First-principles data

wurtzite aluminum nitride (P63mc, No. 186), complex of a substitutional hafnium impurity at the aluminum site and a substitutional hafnium impurity at the aluminum site, charge -1, spin 1/2, about Cs symmetry, nucleus: Al with 4 N at 1.86 to 1.90 Å, 3.3 Å from the atom with the most spin, mean of 2 alike by PBEsol on HSE06 geometries → aluminum-27 nuclear quadrupole coupling eQV_zz/h 2.11 MHz, Voronoi spin population of the atom 0.008 electrons